[r²SCAN on r²SCAN+rVV10 geometries] clean bixbyite Y2O3(111) surface, surface Y atom (bonded to 5 O, and to F of the adsorbate; 1.2 Å below the adsorbate-free surface's top heavy atom) beside reacted hexafluoroacetylacetone (enol) (split into C5HF6O2 (on Y) and H (on O)), coverage 0.52 per nm² (remark: other products may be lower): Bader charge of Y (ground state) = 2.18 e, Bader charge of Y (with the core hole, counting its charge) = 2.49 e
[HSE06] cubic ordered AlSb0.125As0.875 (space group F-43m), N-for-Sb substitution, an ordered alloy: only stable charge = 0.00 e
[rev-vdW-DF2] reaction Rh(acac)(cod)* + O* → Rh(cyclo[CCH2CH2CHCHCH2CH2CH])(acac)* + OH* on Rh(100), acac: acetylacetonate, cod: 1,5-cyclooctadiene (remark: this method puts whole depositions too far uphill): reaction energy (each species adsorbed separately) = -0.68 eV
[r²SCAN on HSE06 geometries] alpha-quartz SiO2 (space group P3221), Cd on Si's site, charge +1, spin 3/2, about C1 symmetry, nucleus: Si with 4 O at 1.59 to 1.66 Å, 3.78 Å from the atom with the most spin (remark: a lower, rearranged state exists; the isotropic part lacks core polarization): isotropic ²⁹Si hyperfine coupling a = 11.4 MHz, axial ²⁹Si hyperfine coupling b (A∥ = a + 2b) = -0.39 MHz
[RPBE] 6-atom In nucleus on a Pt(111) substrate, lowest form found, unreacted with the surface (remark: the same calculation in r2SCAN+rVV10 missed its lab check; a larger cell may hold a lower, longer shape): binding energy per atom against isolated adatoms (positive if bound) = -0.19 eV, energy to detach one atom as an isolated adatom = -0.30 eV, binding energy per atom against free atoms (positive if bound) = 3.07 eV, energy to split into adsorbed clusters of 4 and 2 atoms = -0.43 eV, energy to split into adsorbed clusters of 3 and 3 atoms = -0.51 eV
[PBEsol ΔSCF on r²SCAN+rVV10 geometries] clean amorphous Al2O3, C atom (bonded to O and 2 C) of intact adsorbed acetylacetone (enol), coverage 0.90 per nm² (remark: not checked against measurements; one small patch, and a learned potential made the glass; at best metastable, as a reacted form is lower): core-level C 1s binding-energy shift (relative to C bonded to O and 2 C in gaseous Hacac, 1.31, 1.38 and 1.49 Å from its heavy neighbours) = -0.66 eV
[r²SCAN] In solute at the Σ19 (116)/[1-10] symmetrical tilt grain boundary of bcc Mo, substituting for Mo 1.6 Å from the boundary plane, one solute atom per 0.61 nm² (remark: this method missed its lab check): segregation energy from a substitutional site in bulk Mo (negative if bound) = -1.26 eV
[PBE0-D3(BJ)/SMD//B3LYP-D4] aqueous cleavage of the Si-C bond of Si(OH)2-CH2 in the ring Si(OH)2CH2(SiH2CH2)2 (a cluster model of SiC or SiCO) by HF2⁻, 3 further explicit waters, etchant at 1 mol/L, associative path (remark: this method missed its lab check): Gibbs energy of the reactant complex relative to the separated reactants (25 °C) = 14.6 kJ/mol, Gibbs energy of the first transition state relative to the separated reactants (Si-F forms, 25 °C) = 83.5 kJ/mol, Gibbs energy of the intermediate relative to the separated reactants (adduct, 25 °C) = 61.4 kJ/mol, Gibbs energy of the second transition state relative to the separated reactants (Si-C breaks and 3 H transfers, 25 °C) = 153.8 kJ/mol, Gibbs energy of the product complex relative to the separated reactants (25 °C) = -68.3 kJ/mol
[r²SCAN] a-InGaO (In:Ga = 2:1), In atom (neighbours O at 2.11, 2.17, 2.23, 2.26, 2.38 and 2.61 Å; H at 1.86 Å; nearest metal Ga at 3.00 Å; 1.86 Å from the defect) at an O vacancy with one H 2.6 Å away (charge -1; as H on metal; the missing O was bonded to 2 In and 1 Ga; the metals nearest to the vacant site are In at 1.4 Å, In at 1.9 Å, Ga at 2.2 Å, In at 3.4 Å and In at 3.4 Å) (remark: such values missed their lab check, which had only other elements; a learned potential made the glass; metals trap two of the electrons, and in HSE06 such forms are almost never as stable as charge +1): quadrupole coupling C_Q of ¹¹⁵In = 240 MHz, field-gradient asymmetry η = 0.75
[r²SCAN+rVV10] fluorinated wurtzite-phase ZnO(10-10) in a rearranged configuration carrying F, with O atoms replaced at an areal density of 3.0 nm⁻², each by 2 F, reaction O(surface) + 2 HF(g) → 2 F(surface) + H2O(g), 1.34 nm² cell (remark: not checked against measurements; a rebuilt layer, which a real surface needn't reach): mean reaction energy (from zero up to this coverage) = -1.28 eV, mean reaction energy (from 2.2 per nm² up to this coverage) = -1.65 eV
[HISS] Si, complex formed by Bi on a lattice site and the C interstitial, net spin 1 μB at charge 0 and 0 μB at charge -1 (remark: this method missed its lab check): transition level above valence band (0/-1) = 1.07 eV, transition level below conduction band (0/-1) = 0.35 eV
[ωB97M-V/SMD//B3LYP-D4 with no outer waters] aqueous [Sn(HPO4)(OH)(H2O)]⁻, distorted trigonal pyramidal, singlet, ligand bound by 1 phosphoryl O, protonated at phosphoryl O; ligand, in any protonation state: phosphate: Wiberg bond order from Sn to the ligand's phosphoryl O = 0.52, Wiberg bond order from Sn to hydroxide = 0.60, Wiberg bond order from Sn to water = 0.33